Computed values

otherwise H-terminated Si(110), reaction SnCl4(g) → SnCl3* + Cl* (dissociative adsorption) at two bonded surface atoms (bare Si and bare Si), surface supercell of 1.25 nm² by HSE06-D3(BJ)//r²SCAN+rVV10 (remark: not checked against measurements) => reaction energy ΔE, separated reactants → product -3.38 eV
Re(0001) with 3.8 O/nm² on the terrace, etch step *ReO + *O → ReO2(g) (the Re is an adatom, and takes O from the terrace), cell area 1.05 nm² by RPBE//r²SCAN+rVV10 (remark: not checked against measurements) => ΔE_rxn (to adsorbed products) 0.27 eV, ΔE_rxn with the product adsorbed in its lowest-energy form found -0.24 eV
non-crystalline silicon oxycarbide containing 9 atom % C but no H (simulation cell Si42C10O64), reaction Si-O + H2O → Si-OH + H-O of one molecule with one Si-O bond, minimum from a search over such bonds by r²SCAN+rVV10 (remark: this method missed its lab check on reaction energies; the glass is a bond-switching model) => E(product) − E(empty glass) − E(free molecule) -1.63 eV
SiClN(CH3)2* → N(CH3)2* + SiCl* on Si-terminated IrSi(011) (b < a < c) by rev-vdW-DF2 (remark: not checked against measurements) => surface reaction energy ΔE, each adsorbate in its own cell 0.70 eV
monoclinic HfO2(-111) hydroxylated with 2.3 terminal OH, 2.3 bridging OH and 2.3 H2O per nm², etch step *Hf + *OH + HF(g) + HF(g) → *Hf-F + HF(g) + H2O(g) (HF turning OH into H2O, with a second HF as the proton's relay), cell area 1.31 nm² by ωB97M-V//r²SCAN+rVV10 (remark: not checked against measurements) => overall reaction energy, separated reactants to separated products -0.25 eV, most favorable ΔE_r among the sites examined, with reactants and products both at infinite separation -0.48 eV
OH-containing amorphous SiO2 (OH/Si molar ratio 1/6, cell composition Si36O75H6), reaction Si-OH + H2 → Si-H + H2O of one molecule with one Si-OH bond, for a single site chosen for its low-energy transition state, bond length 1.62 Å, the Si under attack bound to 4 O and the departing O to 1 H and 1 Si at 114° to that bond by r²SCAN+rVV10 (remark: this method missed its lab check on reaction energies; the glass is a bond-switching model) => net reaction energy (zero at infinitely separated molecule and glass, byproduct evolved as free gas, exothermic negative) 1.23 eV
cyclo[CCCHCHCHCH]* to CCHCHCHCHC* over Si-terminated Mo3Si(110) by RPBE//rev-vdW-DF2 (remark: not checked against measurements) => surface reaction energy ΔE, each adsorbate in its own cell 0.91 eV
MoO2I* → MoOI* + O* on Mo(110) precovered with 6.2 O/nm², A = 1.12 nm² by RPBE//rev-vdW-DF2 (remark: this method puts whole depositions too far uphill; the layer rearranges into a higher form than its reference, and a lower one may exist) => surface reaction energy ΔE, each adsorbate in its own cell -0.51 eV
the reaction CH3NH* → CH3N* + H* on Ni(111) by RPBE//rev-vdW-DF2 (remark: not checked against measurements) => surface reaction energy ΔE, each adsorbate in its own cell -0.46 eV
reaction Ru(cymene)* → Ru(cyclo[C(CH(CH2)(CH3))CHCHC(CH3)CHCH])* + H* on Ru(10-15), cymene: p-cymene by optB88-vdW//rev-vdW-DF2 (remark: this method puts whole depositions too far uphill) => surface reaction energy ΔE, each adsorbate in its own cell -0.36 eV
2×1 reconstruction of the Si0.5Ge0.5 (100) surface terminated with one hydrogen per dimerized atom, reaction SiH3Me → SiH2Me* + H* (opening one of the surface's Si-Ge bonds; SiH3Me = methylsilane), supercell area of 1.22 nm² by r²SCAN+rVV10 (remark: not checked against measurements; one random arrangement of the alloy) => reaction energy to the adsorbed products, relative to the separated reactants -0.30 eV
loss of one Cl atom from adsorbed SiH2Cl2 to the surface, forming SiH2Cl* and Cl*, on Si-terminated NbSi2(10-12) by optB88-vdW//rev-vdW-DF2 (remark: not checked against measurements) => surface reaction energy ΔE, each adsorbate in its own cell -0.64 eV
loss of one N atom from adsorbed HCN to the surface, forming CH* and N*, on Si-terminated Mo5Si3(110) by RPBE//rev-vdW-DF2 (remark: not checked against measurements) => surface reaction energy ΔE, each adsorbate in its own cell -0.76 eV
clean (0001) face of beta-Si3N4, etch step SOCl2(g) → Cl (on 1 Si) + SOCl (on 1 N and 1 Si) (SOCl2 breaking its S-Cl bond), in-plane cell area of 1.50 nm² by r²SCAN+rVV10 (remark: not checked against measurements; the surface is metastable, as it has a lower form) => ΔE (separated reactants → product) -4.44 eV
SiFN(CH3)2* dissociation to N(CH3)2* + SiF* on CoSi2(111)-Si by optB88-vdW//rev-vdW-DF2 (remark: not checked against measurements) => surface reaction energy ΔE, each adsorbate in its own cell 0.23 eV
bare W(110), reaction HfCp2Me2 → Hf(C5H5)2Me* + Me* (HfCp2Me2 = bis(cyclopentadienyl)dimethylhafnium) at a full inhibitor layer of aniline (bound by aniline → C6H6N* + ½ H2; 2.0 per nm²), 1.48 nm² cell by rev-vdW-DF2//r²SCAN+rVV10 (remark: not checked against measurements) => reaction energy to the adsorbed products, relative to the separated reactants 0.19 eV
the reaction HCHO* → HCO* + H* on Si-terminated tetragonal MoSi2(112) by r²SCAN+rVV10//rev-vdW-DF2 (remark: not checked against measurements) => surface reaction energy ΔE, each adsorbate in its own cell 0.22 eV
the reaction cyclo[CCHCHCHCH]* → CHCHCHCHC* on Co(0001) by RPBE//rev-vdW-DF2 (remark: not checked against measurements) => surface reaction energy ΔE, each adsorbate in its own cell -0.40 eV
hydroxylated (0001) surface of α-Al2O3 with a bridging OH density of 15.3 nm⁻², reaction O-H* + O-BCl2* → (O)2BCl* + HCl (later ligand exchange; following O-H* + BCl3 → O-BCl2* + HCl; the grafted B is bonded to one O of the surface), surface supercell of 1.37 nm² by HSE06-D3(BJ)//r²SCAN+rVV10 (remark: not checked against measurements) => ΔE to the non-interacting products (reaction energy) 0.20 eV, reaction energy with products still adsorbed -0.44 eV, desorption energy of the gaseous product 0.63 eV
the reaction acac* + CH3CH2OH* → Hacac* + CH3CH2O* on Ir(111), Hacac: acetylacetone (enol), acac: acetylacetonate by r²SCAN+rVV10//rev-vdW-DF2 (remark: not checked against measurements) => surface reaction energy ΔE, each adsorbate in its own cell 0.14 eV
SiF3I* → SiF2I* + F* on Ru/Si-terminated RuSi(110) with the CsCl structure by rev-vdW-DF2 (remark: not checked against measurements) => surface reaction energy ΔE, each adsorbate in its own cell -0.78 eV
the reaction N(CH3)2* → CH3NCH2* + H* on Si-terminated C49-TiSi2(021) (axes a < c < b) by rev-vdW-DF2 (remark: not checked against measurements) => surface reaction energy ΔE, each adsorbate in its own cell 0.35 eV
CH2OH(a) → HCHO(a) + H(a) on IrAl(110)-Al/Ir by rev-vdW-DF2 (remark: not checked against measurements) => surface reaction energy ΔE, each adsorbate in its own cell -0.36 eV
the reaction AlH(CH3)* → Al(CH3)* + H* on Al-terminated Al3Ti(110) by optB88-vdW//rev-vdW-DF2 (remark: this method puts whole depositions too far uphill) => surface reaction energy ΔE, each adsorbate in its own cell 0.08 eV